First-principles data

threefold-coordinated Ga with a dangling bond, bonded to two As and one O, near the interface of Al2O3 on the Ga-terminated GaAs(001) surface, 0.5 Å into the GaAs from interface 2, the lower cation-terminated (001) face of GaAs against Al2O3, total charge 0, reaction: Ga• + H2O → Ga-OH + H by LC-ωPBE + transition-state theory with a kT/h prefactor (remark: one path at one site in one model; the released atom ends up bonded, not free; the products have a lower arrangement; not checked against measurements) -> log10 of the zero-point-corrected reverse rate per second (at 125 °C) 2.6, log10 of the zero-point-corrected reverse rate per second (at 400 °C) 7.1
regular zinc-oxygen bond near the interface of amorphous Al2O3 on amorphous InGaZn4O7, 0.1 Å into the amorphous InGaZn4O7 from interface 2, total charge 0, reaction: Zn-O + H2O → Zn-OH + H-O by RPBE + transition-state theory with a kT/h prefactor (remark: one path at one site in one model; the bonds that change differ from those named; an end point may not be fully relaxed; more than one step, with one saddle converged; the path dips below its end; not checked against measurements) -> log10 of the zero-point-corrected reverse rate per second (at 125 °C) 0.7, log10 of the zero-point-corrected reverse rate per second (at 400 °C) 5.9
a Si dangling bond (backed by three O) near the interface of SiO2 on Si0.75Ge0.25(110) strained to Si, 4.3 Å into the amorphous SiO2 from interface 2, total charge 0, reaction: Si• + NH3 → Si-NH2 + H by RPBE + transition-state theory with a kT/h prefactor (remark: one path at one site in one model; the bonds that change differ from those named; an end point may not be fully relaxed; the products have a lower arrangement; not checked against measurements) -> log10 of the zero-point-corrected reverse rate per second (at 125 °C) 10.7, log10 of the zero-point-corrected reverse rate per second (at 400 °C) 11.8
an O vacancy near the interface of monoclinic HfO2(001) on amorphous SiO2, 6.0 Å into the amorphous SiO2 from interface 1, total charge 0, reaction: Si-Si + a free H atom → Si• + H-Si, or a bridge of H by r²SCAN + transition-state theory with a kT/h prefactor (remark: one path at one site in one model; not checked against measurements) -> log10 of the zero-point-corrected reverse rate per second (at 125 °C) 5.9, log10 of the zero-point-corrected reverse rate per second (at 400 °C) 9.0